Calculated properties

Ba3SrZn2W2O12 (No. 160); r2SCAN meta-GGA; shear modulus: 64.5 GPa; Young's modulus: 168 GPa; Poisson ratio: 0.31; density: 7.49 g/cm³; hydrostatic bulk modulus: 145 GPa; universal anisotropy index: 0.74
CuTeSe3 (P-1); r2SCAN+rVV10; shear modulus: 8.5 GPa; Young's modulus: 22.6 GPa; Poisson ratio: 0.32; density: 5.24 g/cm³; hydrostatic bulk modulus: 18.7 GPa; universal anisotropy index: 5.7
SrGeV2O8 (No. 12); r2SCAN meta-GGA; shear modulus: 40.6 GPa; Young's modulus: 101 GPa; Poisson ratio: 0.25; density: 3.93 g/cm³; hydrostatic bulk modulus: 56.7 GPa; universal anisotropy index: 1.2
ScMg2Zn (No. 139); r2SCAN meta-GGA; shear modulus: 36.5 GPa; Young's modulus: 89.8 GPa; Poisson ratio: 0.23; density: 3.27 g/cm³; hydrostatic bulk modulus: 55.2 GPa; universal anisotropy index: 1.2
ScMo3 (No. 71); r2SCAN meta-GGA; shear modulus: 67.7 GPa; Young's modulus: 181 GPa; Poisson ratio: 0.34; density: 8.31 g/cm³; hydrostatic bulk modulus: 184 GPa; universal anisotropy index: 0.45
Sc4CS (No. 74); r2SCAN meta-GGA; shear modulus: 44.4 GPa; Young's modulus: 111 GPa; Poisson ratio: 0.25; density: 3.19 g/cm³; hydrostatic bulk modulus: 74.6 GPa; universal anisotropy index: 0.81
NiInSe2 (No. 9); r2SCAN meta-GGA; shear modulus: 17.7 GPa; Young's modulus: 48.2 GPa; Poisson ratio: 0.36; density: 5.73 g/cm³; hydrostatic bulk modulus: 58.1 GPa; universal anisotropy index: 1.7
silver yttrium molybdate (No. 12); r2SCAN meta-GGA; shear modulus: 36.0 GPa; Young's modulus: 97.3 GPa; Poisson ratio: 0.35; density: 5.66 g/cm³; hydrostatic bulk modulus: 108 GPa; universal anisotropy index: 1.5
BaY2Si3O10 (No. 11); r2SCAN meta-GGA; shear modulus: 41.5 GPa; Young's modulus: 109 GPa; Poisson ratio: 0.32; density: 4.27 g/cm³; hydrostatic bulk modulus: 97.4 GPa; universal anisotropy index: 1.9
C16H4F10N4 (No. 2); r2SCAN+rVV10; shear modulus: 8.2 GPa; Young's modulus: 21.0 GPa; Poisson ratio: 0.28; density: 2.10 g/cm³; hydrostatic bulk modulus: 15.6 GPa; universal anisotropy index: 3.2
Mn2TiGa (No. 225); r2SCAN meta-GGA; shear modulus: 57.3 GPa; Young's modulus: 141 GPa; Poisson ratio: 0.23; density: 6.63 g/cm³; hydrostatic bulk modulus: 85.9 GPa; universal anisotropy index: 1.8
LiErSe2 (No. 166); r2SCAN meta-GGA; shear modulus: 28.6 GPa; Young's modulus: 71.0 GPa; Poisson ratio: 0.24; density: 6.09 g/cm³; hydrostatic bulk modulus: 44.7 GPa; universal anisotropy index: 0.62
Ca2Au6Si3 (No. 189); r2SCAN meta-GGA; shear modulus: 28.2 GPa; Young's modulus: 76.8 GPa; Poisson ratio: 0.36; density: 10.3 g/cm³; hydrostatic bulk modulus: 92.5 GPa; universal anisotropy index: 0.50
Ag3In2 (No. 164); r2SCAN meta-GGA; shear modulus: 21.7 GPa; Young's modulus: 59.4 GPa; Poisson ratio: 0.37; density: 8.71 g/cm³; hydrostatic bulk modulus: 74.4 GPa; universal anisotropy index: 2.9
Sc2Mg2Ni (No. 139); r2SCAN meta-GGA; shear modulus: 32.5 GPa; Young's modulus: 82.7 GPa; Poisson ratio: 0.27; density: 3.26 g/cm³; hydrostatic bulk modulus: 57.7 GPa; universal anisotropy index: 1.8
ZrCuIn (Cmcm); r2SCAN meta-GGA; shear modulus: 51.3 GPa; Young's modulus: 134 GPa; Poisson ratio: 0.31; density: 8.18 g/cm³; hydrostatic bulk modulus: 116 GPa; universal anisotropy index: 0.58
h-LuFeO3 (No. 185); r2SCAN+U; shear modulus: 80.1 GPa; Young's modulus: 209 GPa; Poisson ratio: 0.31; density: 7.69 g/cm³; hydrostatic bulk modulus: 178 GPa; universal anisotropy index: 0.20; vs experiment: LuFeO3 (Pnma): density = 8.46 g/cm³ (single crystal, X-ray density, X-ray diffraction)
La4PtPTe2 (No. 10); r2SCAN+rVV10; shear modulus: 27.3 GPa; Young's modulus: 71.6 GPa; Poisson ratio: 0.31; density: 7.00 g/cm³; hydrostatic bulk modulus: 63.2 GPa; universal anisotropy index: 0.53
strontium amide (No. 14); r2SCAN meta-GGA; shear modulus: 9.1 GPa; Young's modulus: 24.6 GPa; Poisson ratio: 0.34; density: 2.45 g/cm³; hydrostatic bulk modulus: 25.5 GPa; universal anisotropy index: 9.8; vs experiment: Sr(NH2)2 (anatase type, I41/amd): density = 2.45 g/cm³ (pycnometry)
SrLaGe4 (No. 119); r2SCAN meta-GGA; shear modulus: 28.4 GPa; Young's modulus: 73.5 GPa; Poisson ratio: 0.29; density: 5.79 g/cm³; hydrostatic bulk modulus: 59.1 GPa; universal anisotropy index: 0.09
Ti3MoPd (No. 63); r2SCAN meta-GGA; shear modulus: 71.8 GPa; Young's modulus: 188 GPa; Poisson ratio: 0.31; density: 7.34 g/cm³; hydrostatic bulk modulus: 163 GPa; universal anisotropy index: 0.20
CaPdAu6 (No. 123); r2SCAN meta-GGA; shear modulus: 13.7 GPa; Young's modulus: 39.7 GPa; Poisson ratio: 0.44; density: 15.2 g/cm³; hydrostatic bulk modulus: 119 GPa; universal anisotropy index: 1.9
AgCrF6 (No. 2); r2SCAN+U; shear modulus: 16.8 GPa; Young's modulus: 42.6 GPa; Poisson ratio: 0.27; density: 4.41 g/cm³; hydrostatic bulk modulus: 28.6 GPa; universal anisotropy index: 5.3
Fe6Ga2B (P-62m); r2SCAN meta-GGA; shear modulus: 78.4 GPa; Young's modulus: 202 GPa; Poisson ratio: 0.29; density: 7.73 g/cm³; hydrostatic bulk modulus: 161 GPa; universal anisotropy index: 0.26
Sc2Ru12P7 (No. 174); r2SCAN meta-GGA; shear modulus: 103 GPa; Young's modulus: 272 GPa; Poisson ratio: 0.31; density: 8.68 g/cm³; hydrostatic bulk modulus: 242 GPa; universal anisotropy index: 0.38
IrAsP (No. 14); r2SCAN meta-GGA; shear modulus: 127 GPa; Young's modulus: 310 GPa; Poisson ratio: 0.22; density: 10 g/cm³; hydrostatic bulk modulus: 186 GPa; universal anisotropy index: 0.39
Mg2NiPd (No. 123); r2SCAN meta-GGA; shear modulus: 43.5 GPa; Young's modulus: 114 GPa; Poisson ratio: 0.31; density: 6.02 g/cm³; hydrostatic bulk modulus: 102 GPa; universal anisotropy index: 2.8
Zr3Ni2Pd2Sb4 (Pm); r2SCAN meta-GGA; shear modulus: 41.2 GPa; Young's modulus: 110 GPa; Poisson ratio: 0.34; density: 8.22 g/cm³; hydrostatic bulk modulus: 111 GPa; universal anisotropy index: 0.35
Bi2Se2S (Pnma); r2SCAN+rVV10; shear modulus: 15.4 GPa; Young's modulus: 40.4 GPa; Poisson ratio: 0.31; density: 7.47 g/cm³; hydrostatic bulk modulus: 33.7 GPa; universal anisotropy index: 4.4
Y2ScCu4Ge2Si2 (No. 71); r2SCAN meta-GGA; shear modulus: 81.4 GPa; Young's modulus: 197 GPa; Poisson ratio: 0.21; density: 6.21 g/cm³; hydrostatic bulk modulus: 114 GPa; universal anisotropy index: 0.08
SrAl2SiO3N2 (P212121); r2SCAN meta-GGA; shear modulus: 69.3 GPa; Young's modulus: 176 GPa; Poisson ratio: 0.27; density: 3.63 g/cm³; hydrostatic bulk modulus: 124 GPa; universal anisotropy index: 0.13; vs experiment: density = 3.701 g/cm³ (orthorhombic, calculated from lattice parameters)
Cr3MnRh12 (No. 123); r2SCAN meta-GGA; shear modulus: 136 GPa; Young's modulus: 341 GPa; Poisson ratio: 0.26; density: 11 g/cm³; hydrostatic bulk modulus: 232 GPa; universal anisotropy index: 0.47